Calculations on PbCdSTe (R3m) with r²SCAN yield a harmonic average of the effective mass of holes over crystal directions of 0.521 mₑ, a shear modulus (VRH average) of 9.03 GPa, a VRH Young's modulus of 24.28 GPa, a c11 of 62.23 GPa and a c12 of 47.62 GPa.
Calculations on La2O2Se (P-3m1) (pressurized to 0.5 GPa) with HSE yield a calculated band-gap energy of 3.39 eV.
With M06-SX, we obtain for PdSn2 (Fm-3m) a DOS within ~0.2 eV of E_F of 0.289 states/eV per atom and an average v_F of 12.77 10⁵ m/s.
With SOGGA, we obtain for YRh3Sn2 (P6mm) a DOS within ~0.2 eV of E_F of 0.261 states/eV per atom.
Calculations on AlSnO3 (P-31m) with SCAN yield a harmonic average of the effective mass of holes over crystal directions of 0.522 mₑ.
Calculations on YAuSSe (Cmm2) with BEEF-vdW yield an electron effective mass m* of 0.21 mₑ.
With PET-MAD-S 1.6 (machine-learned potential), we obtain for V4MoAl (P4/mmm) (remark: without LO-TO splitting) a highest Γ-point phonon frequency of 333 cm-1.
Calculations on Al5GaSn (P4/mmm) with LDA yield a DOS within ~0.2 eV of E_F of 0.403 states/eV per atom.